First-principles data

CaIn2Bi (space group P4/mmm, #123), neutral Ca_Bi, 32-atom cell / HSE06 / density of states within about 0.4 eV of the Fermi level 0.389 states/eV per atom